Task: estimate the r2SCAN+rVV10 result for polar orthorhombic ZrO₂ (space group 29) with cation-site La at 6.25% and compensating O vacancies on 1.56% of the O sublattice (film orientation (001), biaxial strain 0%, alloy model: one Zr₃₀La₂O₆₃ SQS, domain state: single, tensor axes: 1 = long axis, 3 = P direction from the fluorite reference) (remark: not checked against measurements).
Answer: piezoelectric strain coefficient d33,f of a clamped thin film, normal to the film plane -4.87 pm/V